SnCaBaO4 [Cmcm, orthorhombic] was studied in SevenNet-0 (machine-learned potential), where its minimum optical phonon frequency ω_min at the Γ point (imaginary modes negative) equals -167.0 1/cm.

Within PET-OMAD-S (machine-learned potential), Sc6Sn2SiTe3 [C2/m] (at 2 GPa) is found to have a minimum optical phonon frequency ω_min at the Γ point (imaginary modes negative) of 61.80 1/cm.

Rb2NaCaF6 [Fm-3m] (at 9 GPa) was studied in PET-OMAD-S (machine-learned potential), where its minimum optical phonon frequency ω_min at the Γ point (imaginary modes negative) equals -95.06 1/cm.

Within PET-OMat-S (machine-learned potential), Cu2HfLa [P4/mmm, tetragonal] (at the lattice parameters of LaHfRh2) is found to have a minimum optical phonon frequency ω_min at the Γ point (imaginary modes negative) of 61.53 1/cm.

Ga2ZnPtBa [I-4m2, tetragonal] was studied in HSE06, where its minimum optical phonon frequency ω_min at the Γ point (imaginary modes negative) equals -34.18 1/cm.

Sc6Pd4AlIn [I4/mmm] was studied in r²SCAN, where its minimum optical phonon frequency ω_min at the Γ point (imaginary modes negative) equals 40.62 1/cm.

double perovskite NbScBa2O6 was studied in GGA-PBEsol, where its minimum optical phonon frequency ω_min at the Γ point (imaginary modes negative) equals 85.23 1/cm, its average κL at 300 K equals 5.710 W/m·K and its lattice thermal conductivity (κxx + κyy + κzz)/3 at 300 K with one isotope per element equals 5.722 W/m·K.

ScZrLa2Ge2 [Immm, orthorhombic] (under 2 GPa pressure) was studied in r²SCAN, where its minimum optical phonon frequency ω_min at the Γ point (imaginary modes negative) equals 71.81 1/cm.

HfSn2GeN4 [Cm, monoclinic] (+3% uniaxial deformation along [010]) was studied in GGA-PBEsol, where its minimum optical phonon frequency ω_min at the Γ point (imaginary modes negative) equals 73.87 1/cm, its average ε∞ equals 9.710 and its direction-averaged n(0) equals 3.116.

Within r²SCAN, AgAu5 [P-62m, hexagonal] (+1.5% [0001]/[11-20] shear strain) is found to have a minimum optical phonon frequency ω_min at the Γ point (imaginary modes negative) of 41.33 1/cm.

Within r²SCAN, Sr2SiGeO6 [P21, monoclinic] is found to have a minimum optical phonon frequency ω_min at the Γ point (imaginary modes negative) of 49.27 1/cm, an average ε∞ of 2.882 and a direction-averaged n(0) of 1.698.

AlW3Ti4 [Pmmm, orthorhombic] was studied in GGA-PBEsol, where its minimum optical phonon frequency ω_min at the Γ point (imaginary modes negative) equals 74.97 1/cm, its electron-phonon coupling constant λ equals 0.773 and its electron mean free path at 300 K equals 2.826 nm.